InGaZnO4 [P2/m], interstitial N atom (N(i)), Ga and Zn ordered in rows, charge +2, spin 1/2, about Cs symmetry, nucleus: O with 1 N at 1.36 Å and 1 Ga at 1.95 Å, 1.36 Å from the atom with the most spin | HSE06 | isotropic ¹⁷O hyperfine coupling a: -15.6 MHz | axial ¹⁷O hyperfine coupling b (A∥ = a + 2b): -22.2 MHz | quadrupole coupling eQVzz/h of ¹⁷O: -11.4 MHz | field-gradient asymmetry η: 0.11 | net spin on the atom (in its Voronoi cell): 0.113 electrons | net s spin on the atom (in its PAW sphere): 0.002 electrons
Ti(0001) under 3% of biaxial tension | PBEsol | d-band centre of top-layer Ti relative to the Fermi level: 1.00 eV
C at the Σ11 (332)[1-10] symmetric tilt grain boundary in bcc Mo, one solute atom per 0.93 nm² | RPBE (remark: only its sign in r2SCAN was checked against measurements) | Rice-Wang change in the work of separation per solute atom (negative if embrittling) (solute left where the cleavage finds it): 0.74 eV
hydroxylated (101) surface of α-cristobalite SiO2, 4.9 OH nm⁻², all single silanols, reaction O-Zr(NEtMe)3* + H2O → O-Zr(NEtMe)2(OH)* + HNEtMe (co-reactant's ligand exchange; following O-H* + Zr(NEtMe)4 → O-Zr(NEtMe)3* + HNEtMe; the grafted Zr is bonded to one O and one OH of the surface), 1.63 nm² cell | RPBE//r²SCAN+rVV10 (remark: not checked against measurements) | adsorption energy before reaction (negative if bound): -0.27 eV | reaction energy (from the separated reactants to the separated products): -1.20 eV
3C-SiC [F-43m], interstitial Si, 3C polytype, charge +1, spin 1/2, about Cs symmetry, nucleus: Si with 4 C at 1.85 to 1.97 Å and 1 Si at 2.48 Å, 2.48 Å from the atom with the most spin, mean of 2 alike | r²SCAN on HSE06 geometries (remark: this charge is never the stable one; the state is in doubt; the isotropic part lacks core polarization) | isotropic ²⁹Si hyperfine coupling a: -23.8 MHz | axial ²⁹Si hyperfine coupling b (A∥ = a + 2b): 0.72 MHz
monoclinic ZrO2 [P21/c], S on O's site, charge +2, on the O site with 3 Zr at 2.05 to 2.16 Å | r2SCAN | Bader charge of O (one atom 2.1 Å from the defect's centre): -1.19 e | Bader charge of Zr (mean over 2 atoms 2.3 Å from the defect's centre): 2.57 e | Bader charge of O (one atom 2.7 Å from the defect's centre, the lower in value of 2 sorts there): -1.37 e | Bader charge of O (one atom 2.7 Å from the defect's centre, the higher in value of 2 sorts there): -1.27 e | Bader charge of O (mean over 3 atoms 2.8 Å from the defect's centre): -1.32 e | Bader charge of Zr (one atom 2.8 Å from the defect's centre): 2.63 e
loss of one H atom from adsorbed 2,4-pentanedionate to give CH3C(O)CHC(CH2)O(a) and H(a) on Rh(111), acac: acetylacetonate | RPBE//rev-vdW-DF2 (remark: not checked against measurements) | reaction energy (each species adsorbed separately): -0.26 eV
OH-terminated amorphous HfO2 (6.7 OH nm⁻²), reaction O-H* + HfCp(NMe2)3 → O-Hf(C5H5)(NMe2)2* + HNMe2 (HfCp(NMe2)3 = (cyclopentadienyl)tris(dimethylamido)hafnium) at a full inhibitor layer of butyltrihydroxysilane (bound by Si(nBu)(OH)3 + OH* → SiC4H11O3* + H2O; 4.2 per nm²), less one molecule per cell,, 1.19 nm² cell, gas at 10 Pa | transition-state theory on r²SCAN+rVV10 (remark: not checked against measurements; a lower path may exist; from a constrained structure, not a true saddle; one patch of a glass that a learned potential made; the reference layer relaxed to a lower form; with estimated vibrations) | log10 of the prefactor of the reaction from the adsorbed state in s⁻¹ (250 °C): 8.1 | log10 of the rate constant of the reaction from the adsorbed state in s⁻¹ (250 °C): -34.0
one Cl atom filling a single Nb vacancy 3.3 Å beneath the Si-terminated (10-12) facet of NbSi2, Cl relaxes off the site | RPBE on rescaled rev-vdW-DF2 geometries (remark: the same calculation in rev-vdW-DF2 missed its lab check on pure metals; a host atom moved far off its site; metastable, as a structure with a displaced host atom lies lower) | substitution energy (Cl taken from gaseous HCl minus ½ H2, Nb returned to solid Nb): 5.69 eV | segregation energy (from the like site 4.1 Å deep, negative if this site is favored): -0.43 eV
Si(001)-(2×1):Cl, reaction H(g) + Cl* → HCl(g) (abstraction by a radical) at a surface Ge atom next to Ge, 2.36 nm² cell | RPBE//r²SCAN+rVV10 (remark: not checked against measurements) | adsorption energy before reaction (negative if bound): 0.07 eV | reaction energy (from the separated reactants to the separated products): -1.26 eV | reaction energy (from the separated reactants to the adsorbed products, before desorption): -1.26 eV | desorption energy of the gaseous product: 0.00 eV
diamond (C), Be on a lattice site (Be(C)), charge -2, no free-carrier scattering, 1e20 defects/cm³ | HSE06 (partly with r²SCAN force constants) + T-matrix and Boltzmann transport (remark: the same calculation in r2SCAN missed its lab check on dopants that give free carriers; from a small supercell, whose images affect the defect strongly) | reduction of the lattice thermal conductivity at 300 K: 43 % | added thermal resistivity at 300 K: 0.28 m K/kW
isolated Ru adatom at the A-type step (square microfacet) of Ru(0001), with every third edge site occupied by Bi | transition-state theory on RPBE with PBEsol's prefactor (remark: the same calculation in r2SCAN+rVV10 missed its lab check on barriers; the adatom is metastable, as it's lower once it enters or rearranges the surface; functionals disagree on its spin; the added element's arrangement is assumed; the prefactor is assumed, and may be tenfold off) | rate per path of descending the step by exchange (25 °C): 160000 s⁻¹ | rate per path of descending the step by exchange (100 °C): 4.8e+06 s⁻¹ | rate per path of descending the step by exchange (250 °C): 2.2e+08 s⁻¹ | rate per path of descending the step by exchange (400 °C): 1.9e+09 s⁻¹
isolated neutral K–Te diatomic system, lowest electronic state found, spin-unrestricted | scalar-relativistic r²SCAN | expectation value of S² (0.6 Å apart): 3.76 | expectation value of S² (0.7 Å apart): 3.76 | expectation value of S² (0.8 Å apart): 3.76 | expectation value of S² (0.9 Å apart): 0.75 | expectation value of S² (1 Å apart): 0.75 | expectation value of S² (1.1 Å apart): 0.75
the aqueous conversion of [Zr(C5H7O2)(OH)3(H2O)] (distorted octahedral, singlet, ligand bound by 2 carbonyl O) to [Zr(C5H7O2)(OH)3] (trigonal bipyramidal, singlet, ligand bound by 2 carbonyl O), balanced by liquid water; ligand, in any protonation state: acetylacetonate | ωB97M-V/SMD//B3LYP-D4 with no outer waters (remark: not checked against measurements) | standard Gibbs energy change at 25 °C: 20.5 kJ/mol
a-Si3N4 slab terminated by NH2 (4.3 nm⁻²) and NH (4.3 nm⁻²), H2 adsorbed on a full inhibitor layer of hexafluoroacetylacetone (enol) (bound by Hhfac + NH2* → C5HO2F6* + NH3; 1.7 per nm²), 1.16 nm² cell | transition-state theory on rev-vdW-DF2//r²SCAN+rVV10 (remark: r2SCAN+rVV10 missed its lab check on layers' densities and losses; one patch of a glass that a learned potential made; the slab has a lower form) | log10 of the rate constant of molecular desorption in s⁻¹ (150 °C): 12.3 | log10 of the rate constant of molecular desorption in s⁻¹ (250 °C): 12.3 | log10 of the rate constant of molecular desorption in s⁻¹ (350 °C): 12.2 | log10 of the rate constant of molecular desorption in s⁻¹ (450 °C): 12.2
amorphous In-Ga-Zn-O (In:Ga:Zn = 1:3:6), Zn atom (bonded to 3 O; to 4 O without the defect; 2.20 Å from the defect) at an O vacancy (charge 0; the missing O was bonded to 1 Ga and 2 Zn; nearest metals Zn at 1.6 Å, Ga at 1.6 Å, Zn at 2.2 Å, Zn at 2.6 Å and Ga at 3.3 Å) | r2SCAN (remark: such values missed their lab check; a learned potential made the glass) | quadrupole coupling C_Q of ⁶⁷Zn: 47.9 MHz | field-gradient asymmetry η: 0.71
CeMg2Si2-type BaPd2As2, r2SCAN structure | PBEsol | mean Fermi velocity: 7.52 ×10⁵ m/s
H-capped silicon (100)-(2×1) surface, one H on each atom of the dimers, reaction Si-H* + Ru(chd)(CO)3 → Si-Ru(CO)3(chd·H)* (Ru(chd)(CO)3 = tricarbonyl(1,3-cyclohexadiene)ruthenium), 1.18 nm² cell, gas at 10 Pa | transition-state theory on ωB97M-V//r²SCAN+rVV10 (remark: r2SCAN+rVV10 missed its lab check on sticking probabilities; the product can fall back, so it assumes a further step that takes 1 s; the saddle may be that of another motion; with estimated vibrations) | log10 of the net rate per site in s⁻¹, ignoring competing reactions (150 °C): -11.7 | log10 of the net rate per site in s⁻¹, ignoring competing reactions (250 °C): -10.4 | log10 of the net rate per site in s⁻¹, ignoring competing reactions (350 °C): -10.8 | log10 of the net rate per site in s⁻¹, ignoring competing reactions (450 °C): -11.2
clean Si(001)-2×1, with its top two layers of Ge, neutral Sn atom on Si's site, 2.36 nm² cell | r²SCAN+rVV10 (remark: this method missed its lab check) | segregation energy from the ninth atomic layer to the third atomic layer (between the dimer rows) (negative if favourable): -0.30 eV | segregation energy from the ninth atomic layer to the fourth atomic layer (between the dimer rows) (negative if favourable): -0.17 eV | segregation energy from the ninth atomic layer to the fourth atomic layer (under a dimer row) (negative if favourable): 0.03 eV | segregation energy from the ninth atomic layer to the sixth atomic layer (negative if favourable): -0.02 eV
the reaction CH3C(O)N* → CH3CO* + N* on Co(0001) | RPBE//rev-vdW-DF2 (remark: not checked against measurements) | reaction energy (each species adsorbed separately): 0.54 eV
Si–N scission of a water-solvated silicon nitride cluster (Si(NH2)2F-NHSiH3) by H3PO4 in combination with the H3O⁺ cation, 3 further explicit waters, etchant at 1 mol/L, its parts already together, associative path | PBE0-D3(BJ)/SMD//B3LYP-D4 (remark: this method missed its lab check; probably overstates the barrier, as another protonated group would leave first; ωB97M-V's Si-N barriers are far below those from measured etch rates) | Gibbs energy barrier at 25 °C (largest rise from the reactants or any minimum reached first): 49.2 kJ/mol | log10 of the Eyring rate per bond in s⁻¹ (25 °C, 1 mol/L of preassociated etchant): 4.2
amorphous gallium zinc oxide with an atomic Ga:Zn ratio of 5:1, O atom (bonded to 3 Ga at 1.91 to 1.99 Å), defect-free, quenched sample 2 | r2SCAN (remark: such values missed their lab check; a learned potential made the glass) | quadrupole coupling C_Q of ¹⁷O: 4.98 MHz | field-gradient asymmetry η: 0.66
amorphous SiOC (9 at.% C, no H, modeled as Si42C10O64), reaction Si-O + H2O → Si-OH + H-O of one molecule with one Si-O bond, at one 1.67 Å bond picked for a low transition state, with the attacked Si bonded to 4 O, and the leaving O to 2 Si at an angle of 133° to the bond, at the transition state | r²SCAN+rVV10 (remark: the glass is a bond-switching model) | imaginary wavenumber with the rest of the glass held still: 771 cm-1 | distance from the attacked Si to the leaving O: 2.03 Å | distance from the attacked Si to the molecule's O: 1.78 Å | distance from the molecule's O to the transferred H: 1.13 Å | distance from the leaving O to the transferred H: 1.31 Å
gaseous Mo(C4H6)(CO), name: (butadiene)(carbonyl)molybdenum | ωB97M-V//ωB97X-D3(BJ) (remark: a ground state's spin is unsure) | Mo 5s share of the extra electron's orbital in the relaxed anion: 51 % | Mo 4d share of the extra electron's orbital in the relaxed anion: 22 % | C 2p share of the extra electron's orbital in the relaxed anion: 11 % | share of the extra electron's orbital in the relaxed anion that lies outside the free atoms' occupied shells: 13 % | root-mean-square radius of the extra electron's orbital in the relaxed anion: 2.4 Å
the second transition state in the aqueous cleavage of the Si-Si bond of Si(SiH3)(OH)2-SiH3 (a cluster model of silicon) by F⁻ with NH4⁺, 3 further explicit waters, etchant at 1 mol/L, its parts already together, associative path; at this point: Si-Si breaks | ωB97M-V/SMD//B3LYP-D4 | Si-Si Wiberg bond order (bond to the leaving group): 0.21 | intrinsic atomic orbital charge on the central Si: 1.49 e | intrinsic atomic orbital charge on the leaving Si: -0.24 e
isolated neutral Ge–Rb diatomic system, lowest electronic state found | scalar-relativistic r²SCAN | energy of the next electron configuration found above the lowest (0.8 Å apart): 0.36 eV | energy of the next electron configuration found above the lowest (0.9 Å apart): 0.82 eV | energy of the next electron configuration found above the lowest (2 Å apart): 0.63 eV | energy of the next electron configuration found above the lowest (2.2 Å apart): 0.01 eV | energy of the next electron configuration found above the lowest (2.4 Å apart): 0.58 eV
elementary step cyclo[CH(SiCl2)CHCHCHCH]* ⟶ cyclo[CH(SiCl)CHCHCHCH]* + Cl* on the Si-terminated (111) facet of TiSi2 in the C54 structure | RPBE//rev-vdW-DF2 | activation barrier from the adsorbed reactant: 0.07 eV
transition state of the gas-phase reaction Ru(C2H5)Cp(CO)2 + B(OH)(OSiH3)2 → Ru(OB(OSiH3)2)Cp(CO)2 + C2H6, singlet path, step 2 of 2; second reactant: a molecular model of boron's hydroxyl; surface modeled: silica | ωB97X-D3(BJ) | magnitude of the imaginary frequency: 140 cm-1 | Ru-H distance (additional bond between the two reactants): 2.00 Å | Ru-H Mayer bond order (additional bond between the two reactants): 0.14 | total Hirshfeld charge on the first reactant's atoms: 0.65 e
an isolated pair of neutral Ne and Tl atoms, lowest electronic state found, head-on collision, by centre-of-mass energy | scalar-relativistic r²SCAN (remark: not checked against measurements; lacks spin-orbit coupling, which matters here) | distance of closest approach (at 1 eV): 2.125 Å | distance of closest approach (at 3 eV): 1.850 Å | distance of closest approach (at 10 eV): 1.552 Å | distance of closest approach (at 30 eV): 1.291 Å | distance of closest approach (at 100 eV): 1.012 Å
polar orthorhombic (Pca21) ZrO2 with Nd on 6.25% of the cation sites and compensating vacancies on 1.56% of the O sites, stress-free, one quasi-random Zr30Nd2O63 cell | r2SCAN (remark: not checked against measurements) | mean optical permittivity: 4.98
AsH2⁺ + SiH3 + 2e⁻ channel in electron ionization of gas-phase AsH2(SiH3) | CCSD(T)//ωB97X-D3(BJ) (remark: not checked against measurements) | thermochemical threshold energy at 0 K: 12.06 eV
O-enriched TiN(001)/monoclinic ZrO2(010)/TiN(001) heterostructure (O excess of 5.5 nm⁻²), Zr atom (bonded to 8 O at 2.10 to 2.53 Å; 3.2 Å from the defect's centre; 3.0 Å into the monoclinic ZrO2(010) from the electrode's outer plane) at H on O's site (2.0 Å into the monoclinic ZrO2(010) from the electrode's outer plane) in a stack | PBEsol ΔSCF on r²SCAN geometries (remark: atoms' shifts narrowly missed their lab check; one small model of the interface; includes a wider rearrangement of the stack; atoms move off their sites; without the defect, a final state screened by an electron from the metal, up to 1 eV under the poorly screened one; a final state screened by an electron from the metal, up to 1 eV under the poorly screened one) | core-level Zr 3d binding-energy shift (relative to the same atom without the defect): 0.18 eV | initial-state part of the Zr 3d shift (relative to the same atom without the defect): 0.26 eV | final-state (screening) part of the Zr 3d shift (relative to the same atom without the defect): -0.08 eV